DFT results

TaCoO₃ (space group No. 148), cell parameters taken from CoVO₃ | r2SCAN+rVV10 | highest spin magnetic moment among all atomic sites: 1.919 Bohr magnetons
rhombohedral La$_2$VNiO$_6$ (space group R$\bar{3}$) | HISS (remark: not the ground state) | highest spin magnetic moment among all atomic sites: 1.753 Bohr magnetons
BaCu3O4 (space group Cmmm), +4.5% uniaxial strain along [001], other dimensions held | sX-LDA (remark: doubtful) | highest spin magnetic moment among all atomic sites: 0.779 Bohr magnetons
rhombohedral Ni$_3$Zn$_3$Si (space group R$\bar{3}$m), same cell size and shape as Ni$_3$Zn$_3$Ga | WC | highest spin magnetic moment among all atomic sites: 0.000 Bohr magnetons